First-principles data

crystal; space group; case; theory; remark; result
Y₂InGaAl₃N₇; Cm; -; HSE06 hybrid DFT; -; theoretical E_gap 2.86 eV
ordered MnAlSi₀.₅Ge₀.₅; Imma; -; r2SCAN meta-GGA; doubtful: it includes the strain energy of another functional's geometry; formation energy per atom -0.22 eV atom⁻¹
Pt2Pd9Cu; P4/mmm; Cd substituting for Pd (site 4 of 4), 11.1% Cd; DFT-LDA; -; density of states N(E) averaged over approximately EF ± 0.4 eV 1.280 states/eV per atom
Mg2ZnNiO4; Cmmm; -; rigid-ion Morse (force field); not the ground state; "aggregate shear-wave velocity VS 4.508 km/s; Debye temperature derived from elastic moduli 708.0 K"
(1 0 0)-oriented InPS₂Se₂ surface; C2; 5.9 Å film; r2SCAN meta-GGA; -; E_vac − E_CBM 4.47 eV
Ba4Mo2SO7; C2/m; -; r2SCAN meta-GGA; -; "mean shortest distance from O to any other atom 2.066 Å; mean shortest distance from S to any other atom 2.275 Å"
AgZn₄In; F-43m; -; r2SCAN meta-GGA; doubtful; density of states N(E) averaged over approximately EF ± 0.4 eV 0.338 states/eV per atom
CdCN2; R-3m; V substituting for Cd, 12.5% V; vdW-DF-cx; -; "net magnetic moment of the simulation cell (spin only) 3 μ_B; largest single-site spin moment (m_max) 2.629 μ_B"